Simulation summary

Task: estimate the r²SCAN + dilute-defect thermodynamics result for Cu2Al3 (P-3m1) (0.2 at.% excess Al) (remark: this method missed its lab check on diffusion in compounds; a lower path may exist).
Answer: effective Ea of diffusion by the Cu vacancy mechanism at 300 °C, basal plane, sum of formation and migration energies 1.95 eV, effective activation energy for diffusion in the basal plane via the Al antisite-vacancy pair at 300 °C (formation + migration) 2.25 eV, effective activation energy for diffusion in the basal plane via the Cu antisite-vacancy pair at 300 °C (formation + migration) 1.94 eV and Q_eff for basal-plane diffusion via divacancies at 300 °C, E_f + Em 1.45 eV